Crystal & Symmetry & Theory & E_f [eV atom⁻¹] \\
\hline
MgHfSb (magnesium hafnium antimonide) & #129 & DFT-r2SCAN & -0.5 \\